Computed values

According to r²SCAN, beta-MoB (remark: not checked against measurements) has a share of the projected density of states at the Fermi level (Mo s orbitals) of 1 %, a share of the projected density of states at the Fermi level (Mo p orbitals) of 1 %, a share of the projected density of states at the Fermi level (Mo d orbitals) of 88 % and a share of the projected density of states at the Fermi level (B p orbitals) of 10 %.

At the r²SCAN ΔSCF on r²SCAN+rVV10 geometries level, a C atom (bonded to 3 C and Ru; one of 2 alike) of intact adsorbed Ru(EtCp)2 on pristine molybdenum (110) substrate (surface coverage 0.89 nm⁻²) (remark: its lab check passed, but had no case like this; partly dissociated, with a bond stretched by over 18%) shows a core-level C 1s binding energy (from the Fermi level, calibrated to one measured line) of 284.41 eV.